Calculated properties

According to PBEsol, Cd₃Zn₄S₅Se₂ (R3m, rhombohedral) (on the lattice of Mg3Zn4S5Se2) has a calculated smallest direct gap of 0.692 eV.
At the PBEsol+DMFT level, LaNiAs₂ (P4/nmm, tetragonal) shows a largest lasting moment of a d shell in the paramagnet of 0.110 μB, a largest instantaneous moment of a d shell of 1.010 μB and a mass enhancement of the quasiparticles of 1.230.